HSE06 with spin–orbit coupling run on In0.25Al0.1875Ga0.5625As/AlSb0.125As0.875 heterostructure, (001) orientation, at the in-plane lattice constant of InP finished: conduction band offset Ec(AlAs0.875Sb0.125) − Ec(In0.25Al0.1875Ga0.5625As) = 0.386 eV, valence band offset Ev(In0.25Al0.1875Ga0.5625As) − Ev(AlAs0.875Sb0.125) = 0.234 eV, computed Eg(In0.25Al0.1875Ga0.5625As) = 0.917 eV, computed Eg(AlAs0.875Sb0.125) = 1.537 eV
HSE06 with spin–orbit coupling run on indium phosphide/Al0.3125In0.6875As heterostructure, (110) orientation, at the in-plane lattice constant of InP finished: conduction band offset Ec(In0.6875Al0.3125As) − Ec(InP) = 0.009 eV, valence band offset Ev(InP) − Ev(In0.6875Al0.3125As) = -0.369 eV, computed Eg(InP) = 1.384 eV, computed Eg(In0.6875Al0.3125As) = 1.024 eV
HSE06 with spin–orbit coupling run on Al0.875In0.125As/gallium arsenide heterostructure, (001) orientation, at the in-plane lattice constant of GaAs finished: conduction band offset Ec(GaAs) − Ec(In0.125Al0.875As) = -0.135 eV, valence band offset Ev(In0.125Al0.875As) − Ev(GaAs) = -0.430 eV, computed Eg(In0.125Al0.875As) = 1.869 eV, computed Eg(GaAs) = 1.304 eV
a dielectric-dependent hybrid with spin–orbit coupling run on Pb0.5Ca0.5GeO3/calcium hafnate heterostructure, (001) orientation, at the in-plane lattice constant of LaGaO3 (remark: this method failed a lab check: barrier for electrons) finished: conduction band offset Ec(CaHfO3) − Ec(Ca0.5Pb0.5GeO3) = 3.789 eV
HSE06 with spin–orbit coupling run on CdTe0.8125S0.1875/cadmium telluride heterostructure, (001) orientation, at the in-plane lattice constant of CdTe finished: conduction band offset Ec(CdTe) − Ec(CdS0.1875Te0.8125) = 0.207 eV, valence band offset Ev(CdS0.1875Te0.8125) − Ev(CdTe) = -0.051 eV, computed Eg(CdS0.1875Te0.8125) = 1.111 eV, computed Eg(CdTe) = 1.266 eV
a dielectric-dependent hybrid with spin–orbit coupling run on β-Al0.25In0.25Ga1.5O3/β-Ga1.5Al0.5O3 heterostructure, (010) orientation, at the in-plane lattice constant of β-Ga1.5Al0.5O3 finished: conduction band offset Ec(β-Ga1.5Al0.5O3) − Ec(β-Al0.25In0.25Ga1.5O3) = 0.522 eV, computed Eg(β-Al0.25In0.25Ga1.5O3) = 5.059 eV, computed Eg(β-Ga1.5Al0.5O3) = 5.583 eV
HSE06 with spin–orbit coupling run on In0.25Al0.625Ga0.125As/Ga0.4375In0.5625As heterostructure, (001) orientation, at the in-plane lattice constant of InP finished: conduction band offset Ec(In0.5625Ga0.4375As) − Ec(In0.25Al0.625Ga0.125As) = -0.712 eV, valence band offset Ev(In0.25Al0.625Ga0.125As) − Ev(In0.5625Ga0.4375As) = -0.264 eV, computed Eg(In0.25Al0.625Ga0.125As) = 1.577 eV, computed Eg(In0.5625Ga0.4375As) = 0.601 eV
HSE06 with spin–orbit coupling run on gallium antimonide/In0.375Ga0.625As0.375Sb0.625 heterostructure, (001) orientation, at the in-plane lattice constant of GaSb finished: conduction band offset Ec(In0.375Ga0.625As0.375Sb0.625) − Ec(GaSb) = -0.447 eV, valence band offset Ev(GaSb) − Ev(In0.375Ga0.625As0.375Sb0.625) = 0.142 eV, computed Eg(GaSb) = 0.589 eV, computed Eg(In0.375Ga0.625As0.375Sb0.625) = 0.284 eV
HSE06 with spin–orbit coupling run on In0.9375Ga0.0625Sb/In0.875Al0.125Sb on InSb(001) (remark: a layer has next to no gap) finished: conduction band offset Ec(In0.875Al0.125Sb) − Ec(In0.9375Ga0.0625Sb) = 0.168 eV, valence band offset Ev(In0.9375Ga0.0625Sb) − Ev(In0.875Al0.125Sb) = 0.042 eV, computed Eg(In0.9375Ga0.0625Sb) = 0.025 eV, computed Eg(In0.875Al0.125Sb) = 0.234 eV
HSE06 with spin–orbit coupling run on Al0.875In0.125Sb/In0.25Ga0.75As0.5Sb0.5 heterostructure, (001) orientation, at the in-plane lattice constant of GaSb finished: conduction band offset Ec(In0.25Ga0.75As0.5Sb0.5) − Ec(In0.125Al0.875Sb) = -0.954 eV, valence band offset Ev(In0.125Al0.875Sb) − Ev(In0.25Ga0.75As0.5Sb0.5) = -0.151 eV, computed Eg(In0.125Al0.875Sb) = 1.352 eV, computed Eg(In0.25Ga0.75As0.5Sb0.5) = 0.246 eV
HSE06 with spin–orbit coupling run on Ga0.1875Al0.8125As/Ga0.875Al0.125As heterostructure, (001) orientation, at the in-plane lattice constant of GaAs finished: conduction band offset Ec(Al0.125Ga0.875As) − Ec(Al0.8125Ga0.1875As) = -0.126 eV, valence band offset Ev(Al0.8125Ga0.1875As) − Ev(Al0.125Ga0.875As) = -0.402 eV, computed Eg(Al0.8125Ga0.1875As) = 1.967 eV, computed Eg(Al0.125Ga0.875As) = 1.439 eV
HSE06 with spin–orbit coupling run on GaSb0.5As0.5/In0.5Al0.375Ga0.125As heterostructure, (001) orientation, at the in-plane lattice constant of InP finished: conduction band offset Ec(In0.5Al0.375Ga0.125As) − Ec(GaAs0.5Sb0.5) = -0.116 eV, valence band offset Ev(GaAs0.5Sb0.5) − Ev(In0.5Al0.375Ga0.125As) = 0.569 eV, computed Eg(GaAs0.5Sb0.5) = 0.741 eV, computed Eg(In0.5Al0.375Ga0.125As) = 1.194 eV
a dielectric-dependent hybrid with spin–orbit coupling run on strontium zirconate/Ba0.5Sr0.5Zr0.25Hf0.75O3 heterostructure, (001) orientation, at the in-plane lattice constant of SrZrO3 (remark: this method failed a lab check: barrier for electrons) finished: conduction band offset Ec(Ba0.5Sr0.5Zr0.25Hf0.75O3) − Ec(SrZrO3) = -0.018 eV
HSE06 with spin–orbit coupling run on Si0.0625Ge0.875Sn0.0625/Ge on Ge(001) finished: conduction band offset Ec(Ge) − Ec(Si0.0625Ge0.875Sn0.0625) = 0.008 eV, valence band offset Ev(Si0.0625Ge0.875Sn0.0625) − Ev(Ge) = 0.063 eV, computed Eg(Si0.0625Ge0.875Sn0.0625) = 0.645 eV, computed Eg(Ge) = 0.716 eV
HSE06 with spin–orbit coupling run on InSb0.125As0.875/Al0.1875In0.8125As heterostructure, (001) orientation, at the in-plane lattice constant of AlSb finished: conduction band offset Ec(In0.8125Al0.1875As) − Ec(InAs0.875Sb0.125) = 0.218 eV, valence band offset Ev(InAs0.875Sb0.125) − Ev(In0.8125Al0.1875As) = 0.123 eV, computed Eg(InAs0.875Sb0.125) = 0.102 eV, computed Eg(In0.8125Al0.1875As) = 0.443 eV
HSE06 with spin–orbit coupling run on Al0.3125In0.6875P/indium phosphide heterostructure, (001) orientation, at the in-plane lattice constant of InP finished: conduction band offset Ec(InP) − Ec(In0.6875Al0.3125P) = -0.417 eV, valence band offset Ev(In0.6875Al0.3125P) − Ev(InP) = -0.034 eV, computed Eg(In0.6875Al0.3125P) = 1.835 eV, computed Eg(InP) = 1.384 eV